According to DFT-HSE06, I substituting for Se (site 1 of 6) in Cs2ZnP2Se6 in P-1 (1 in 24) has a substitution energy E_sub of 0.42 eV.
According to DFT-PBEsol, the (11-20) surface of Co4NiAl3 in R3m (3.9 Å film) has a surface energy σ of 2.06 J/m2.